Calculated properties

| compound | case | functional | La–Si nearest-neighbour bond length for charge +2 [Å] | La displacement from the ideal lattice site, charge state +2 [Å] | La–Si nearest-neighbour bond length for charge +1 [Å] | La displacement from the ideal lattice site, charge state +1 [Å] | La–Si nearest-neighbour bond length for charge 0 [Å] | La displacement from the ideal lattice site, charge state 0 [Å] |
|---|---|---|---|---|---|---|---|---|
| β-SiC | lanthanum-for-carbon substitution | r²SCAN | 2.53 | 0.83 | 2.53 | 0.81 | 2.53 | 0.81 |